formula; space group; system; theory; remark; result
Ca2Rh4InSb3; P-4m2; neutral Sb vacancy (5-fold site), 30-atom cell; DFT-PBEsol; -; N(E) within ~0.4 eV of E_F 0.579 states/eV per atom
RuNiAl12; Amm2; neutral interstitial H atom, 28-atom cell; MS2; -; N(E) within ~0.4 eV of E_F 0.392 states/eV per atom
Hf3NbS8; P-3m1; P substituting for S (site 3 of 4), 1 in 24; vdW-DF3-opt2; -; N(E) within ~0.4 eV of E_F 0.333 states/eV per atom
RhPtPd6; P4/mmm; -; r2SCAN+rVV10; -; N(E) within ~0.4 eV of E_F 1.578 states/eV per atom
TiMoAuAl; Pmmm; substitutional Hf on the Ti site, 1 in 8; r2SCAN+SOC; -; N(E) within ~0.4 eV of E_F 0.595 states/eV per atom
Sc5RuAu4; P4/mmm; substitutional Lu on the Sc site (site 1 of 3), 20% Lu; DFT-PBEsol; -; N(E) within ~0.4 eV of E_F 0.662 states/eV per atom
Nb5Te4; I4/m; -; DFT-PBEsol; -; N(E) within ~0.4 eV of E_F 0.612 states/eV per atom
Y2Ir3PdGa4; C222; -; DFT-PBEsol; -; N(E) within ~0.4 eV of E_F 0.540 states/eV per atom
SnAsTe3; -; substitutional P on the As site in a sheet, 1 in 7; DFT (LDA); doubtful: the cells may differ in a second way, such as a distortion that only some of them made, so their differences needn't come from the stated change; N(E) within ~0.4 eV of E_F 0.431 states/eV per atom
Y6PbGeC2; Fm-3m; -; DFT-PBEsol; -; "N(E) within ~0.4 eV of E_F 0.428 states/eV per atom; shear modulus (VRH average) 65.19 GPa; Young's modulus (Voigt–Reuss–Hill average) 156.3 GPa; enthalpy of mixing ΔH_mix from the Pm-3m end members Y3GeC and Y3PbC 5.557 meV per atom; Poisson's ratio ν_H in the Hill approximation 0.199; v_L (polycrystal) 5.268 km/s"
CuF3; Im-3; -; DFT (r2SCAN); -; N(E) within ~0.4 eV of E_F 0.357 states/eV per atom
MnP-type PdSi; Pnma; -; r2SCAN+rVV10+SOC; -; N(E) within ~0.4 eV of E_F 0.263 states/eV per atom
CaPd2PAs; I4mm; substitutional Si on the As site, 1 in 9; AM05; -; N(E) within ~0.4 eV of E_F 0.400 states/eV per atom
V6SnGe; Pm-3; -; WC; -; N(E) within ~0.4 eV of E_F 1.342 states/eV per atom
ZrSnTe4; -; 2D sheet; DFT-PBEsol; -; N(E) within ~0.4 eV of E_F 0.429 states/eV per atom
Hf2ZrIr9; P4/mmm; -; DFT-PBEsol; -; "N(E) within ~0.4 eV of E_F 0.720 states/eV per atom; shear modulus (VRH average) 165.4 GPa; Young's modulus (Voigt–Reuss–Hill average) 420.0 GPa; C11 442.9 GPa; C12 232.1 GPa; C13 236.1 GPa"
TaWSSe3; Cm; substitutional P on the Se site (site 1 of 6), 1 in 12; rVV10; -; N(E) within ~0.4 eV of E_F 0.384 states/eV per atom
ZrCoSi; Pnma; substitutional Ti on the Zr site, 1 in 8; DFT (r2SCAN); -; N(E) within ~0.4 eV of E_F 0.661 states/eV per atom
ZnAl; P4/nmm; neutral vacant Zn site, 32-atom cell; hybrid DFT (HSE06); doubtful; N(E) within ~0.4 eV of E_F 0.313 states/eV per atom
Ti5Ta; P-62m; substitutional Hf on the Ta site, 1 in 6; DFT (r2SCAN); -; N(E) within ~0.4 eV of E_F 1.294 states/eV per atom
BaMg5Ga2; Immm; neutral vacant Ba site, 32-atom cell; DFT-PBEsol; -; N(E) within ~0.4 eV of E_F 0.447 states/eV per atom
Ir3Co11; P-6m2; substitutional Au on the Co site (site 5 of 6), 9.09% Au; hybrid DFT (HSE06); -; "N(E) within ~0.4 eV of E_F 0.366 states/eV per atom; near-E_F spin polarization -26.45 %; net spin magnetisation per cell 22.57 μ_B; maximum atom-resolved spin moment 2.370 μ_B"
TaMo2N3; P-31m; neutral N vacancy, 36-atom cell; r2SCAN+SOC; doubtful: the average over energy may be far from the value at the Fermi level itself, and can even change the other way; N(E) within ~0.4 eV of E_F 0.393 states/eV per atom
La2AgZn4Ge3; P-4m2; neutral Zn vacancy (site 3 of 3), 30-atom cell; r2SCAN+SOC; -; N(E) within ~0.4 eV of E_F 0.334 states/eV per atom
ScRhAu2; P4/mmm; neutral Sc vacancy, 32-atom cell; hybrid DFT (HSE06); -; N(E) within ~0.4 eV of E_F 0.258 states/eV per atom
ZrTiPd2Cu2Al2; P-4m2; substitutional vanadium on the Ti site, 1 in 4; r2SCAN+SOC; -; N(E) within ~0.4 eV of E_F 0.400 states/eV per atom
D019 MoCo3; -; substitutional Hf on the Mo site, 1 in 6; r2SCAN+rVV10; -; "N(E) within ~0.4 eV of E_F 0.678 states/eV per atom; near-E_F spin polarization -6.85 %; net spin magnetisation per cell 9.298 μ_B; maximum atom-resolved spin moment 0.772 μ_B"
CV2; P-3m1; Bi substituting for V, 8.33% Bi; r2SCAN+SOC; -; N(E) within ~0.4 eV of E_F 0.517 states/eV per atom
MgW2O6; Pmn21; substitutional Ca on the Mg site, 1 in 4; r2SCAN+SOC; -; N(E) within ~0.4 eV of E_F 0.277 states/eV per atom
YCu2O4; I41/a; -; DFT-PBEsol; -; "N(E) within ~0.4 eV of E_F 0.391 states/eV per atom; near-E_F spin polarization 24.93 %; maximum atom-resolved spin moment 0.246 μ_B"
WMo6; I4/mmm; substitutional Nb on the Mo site (site 3 of 3), 16.7% Nb; DFT-PBEsol; -; N(E) within ~0.4 eV of E_F 0.541 states/eV per atom
WTiSi3C5; P3m1; N substituting for C (next to 1 Si and 3 Ti), 1 in 20; optB86b-vdW; doubtful: the cells may differ in a second way, such as a distortion that only some of them made, so their differences needn't come from the stated change; N(E) within ~0.4 eV of E_F 0.301 states/eV per atom